r2SCAN run on LaZnSn2 (space group I4/mmm, #139) finished: volume per atom = 25.8 A^3/atom
r2SCAN run on Cu7O8 (space group R-3m, #166) finished: mass per unit volume = 5.22 g/cm^3, cohesive energy of the solid = 3.99 eV per atom, DOS at the Fermi level = 0.298 per eV per atom